Computed values

crystal	space group	system	functional	result
L12 Ni3Pd	-	NM calculation	PBEsol	mean Fermi velocity 1.693 10⁵ m/s; energy relative to the ferromagnetic start 70.59 meV per Ni atom
InTe	Pm-3m	-	LDA	mean Fermi velocity 8.106 10⁵ m/s